AlN (wurtzite), In content 25% of all cation sites, In in alternate (0001) layers only, relaxed lattice, Al₃₆In₁₂N₄₈ simulation cell
functional: r2SCAN
remark: not checked against measurements
a: 3.210 Å
cell length c: 5.200 Å

anatase TiO₂ co-doped with 2 Ga and 2 Ta on Ti sites per 8 formula units, space group C2/m, lowest-energy configuration sampled, fully relaxed at zero pressure, a ≤ b in the parent anatase frame, single domain, strain held fixed, 0 K
functional: r2SCAN+rVV10 with PBEsol's Born charges and ε∞
remark: this method missed its lab check
ΔD/(ε_0 ΔE) along a between E = ±1 MV/cm: 36.2
induced dipole moment per unit volume along a at 1 MV/cm: 3.12 μC/cm²
energy stored per unit volume at 1 MV/cm in the a direction: 1.55 J/cm³

free-standing wz-AlN(0001) (bulk space group P6_3mc, thickness of 3 cation layers), 2×2 supercell, 3 OH⁻ adsorbed on the positive surface and as many H⁺ on the negative surface per 33 Å² cell
functional: LDA on r2SCAN+rVV10 geometries
remark: not checked against measurements; rough, as the bare film leaves this phase
formation energy per pair of surface charges from the clean film and H₂O (negative when energetically favoured): -2.941 eV

amorphous-phase In₂O₃, In atom (with a share of the trapped electrons; neighbours O at 2.11, 2.20, 2.21 and 2.22 Å; nearest metal In at 3.11 Å; 1.69 Å from the defect) at an O vacancy (charge 0; the missing O was bonded to 3 In; nearest metals In at 1.7 Å, In at 2.0 Å, In at 2.6 Å, In at 3.8 Å and In at 3.8 Å)
functional: LAK ΔSCF on r2SCAN geometries
remark: not checked against measurements; a learned potential made the glass; it may ionize in a larger cell
In 3d BE shift vs. mean In BE of the defect-free film: -0.31 eV

perovskite NaTaO3, stress-free, space group Pnma, pseudocubic axes a ≤ b ≤ c
functional: PBEsol
remark: the same calculation in PBEsol on the r2SCAN+rVV10 structure missed its lab check
ion-clamped dielectric constant in the a direction: 5.28
high-frequency relative permittivity ε_∞ in the b direction: 5.28
clamped-ion dielectric constant in the c direction: 5.27

an adatom of O on free-standing monolayer GaSe
functional: r2SCAN+rVV10
thermodynamically stable charge state with the Fermi level at mid-gap: 0.00 e

single Cs atom on freestanding pristine monolayer 1H-TaS₂
functional: r2SCAN+rVV10 on rev-vdW-DF2 geometries
remark: this method missed its lab check; noisy, as this method makes the sheet falsely magnetic
maximum binding energy over all sites, relative to the free atom (positive = bound): 3.72 eV
energy at the penetration transition state, referenced to the free atom: 9.30 eV

reaction 2 NH* → NH2* + N* on N/Ti-terminated TiN(100)
functional: optB88-vdW//rev-vdW-DF2
remark: the same calculation in rev-vdW-DF2 missed its lab check
transition-state energy relative to the separately adsorbed reactants: 1.26 eV

a-GaZnO (Ga:Zn = 1:1), O atom (of those within 4 Å) whose 1s level changes most at an O vacancy (charge 0)
functional: LAK on r2SCAN geometries
remark: such values missed their lab check; a learned potential made the glass
¹⁷O C_Q magnitude (mean of 8 sites): 4.10 MHz
minimum magnitude of the ¹⁷O quadrupolar coupling constant C_Q over 8 sites: 2.51 MHz
¹⁷O C_Q magnitude (max of 8 sites): 5.97 MHz
site-to-site variation in the absolute ¹⁷O quadrupole coupling constant C_Q (1σ, 8 sites): 1.23 MHz

neutral H atom interacting with a neutral Mn atom in vacuum, lowest-energy electronic state found
functional: scalar-relativistic r2SCAN
splitting between the two lowest-energy electron configurations found (R = 0.25 Å): 0.12 eV
splitting between the two lowest-energy electron configurations found (R = 0.3 Å): 0.16 eV
splitting between the two lowest-energy electron configurations found (R = 0.35 Å): 0.25 eV
splitting between the two lowest-energy electron configurations found (R = 0.4 Å): 0.38 eV
splitting between the two lowest-energy electron configurations found (R = 0.45 Å): 0.53 eV
splitting between the two lowest-energy electron configurations found (R = 0.5 Å): 0.67 eV

otherwise H-covered 3C-SiC(001)-2×1, band of the C-C stretch of CH bonded to C and Si (one mode per cell) at the reacting site after the step C2H2(g) → C2H2* (at the two atoms of one dimer (bare Si and bare Si)), lateral cell size 1.5 nm²
functional: r2SCAN+rVV10
remark: not checked against measurements; the product may have lower forms
IR intensity per cell with the field normal to the surface: 0.2 km/mol

amorphous 4:1:1 indium-gallium-zinc oxide, O atom (bonded to 3 In and 1 Zn at 1.97 to 2.28 Å), quenched structure 4, no defects
functional: r2SCAN with semicore states
remark: such values missed their lab check; a learned potential made the glass
C_Q (e²qQ/h) of ¹⁷O: 1.45 MHz

the gas-phase dissociative ionization e⁻ + HfF(NMe2) → HfF⁺ + NMe2 + 2 e⁻
functional: B2GP-PLYP-D3(BJ)//ωB97X-D3(BJ)
remark: not checked against measurements
thermochemical threshold at 0 K: 11.18 eV

gaseous ZrCl(NH2)⁻, anion of: amidochlorozirconium
functional: ωB97M-V//ωB97X-D3(BJ)
spin multiplicity of the lowest electronic state: 2

H interstitial defect in amorphous InGaZnO₄, cooling rate = 270 K/ps
functional: r2SCAN
remark: a learned potential made the glass; not checked against measurements; the RPA puts such levels lower in energy; some of its traps are shallow in r2SCAN, and may ionise in a larger cell
standard deviation of the ε(+1/-1) transition level across defect sites: 0.21 eV
standard deviation of the (+1/-1) charge transition level over sites, after any downhill hop in each charge state: 0.20 eV

reaction in which Cl₂ oxidizes the Si-Si bond of the silicon model cluster Si(SiH₃)F₂-SiH₃ in water, stepwise oxidation mechanism, 3 additional explicit waters, etchant concentration 1 mol/L
functional: DLPNO-CCSD(T)/CBS//B3LYP-D4 plus ωB97M-V/SMD solvation
remark: this method missed its lab check
Gibbs free energy of the reactant complex relative to the separated reactants at 25 °C: 30.7 kJ mol⁻¹
free energy of TS1 (Si–O formation with H transfer) relative to the isolated reactants at 25 °C: 68.6 kJ mol⁻¹
free energy of the adduct intermediate relative to the isolated reactants at 25 °C: 52.7 kJ mol⁻¹
relative Gibbs energy of TS2 at 25 °C (forming Si–Cl, breaking Si–Si and Cl–Cl, separated reactants = 0): 81.1 kJ mol⁻¹
ΔG of the product complex vs. separated reactants (25 °C): -391.3 kJ mol⁻¹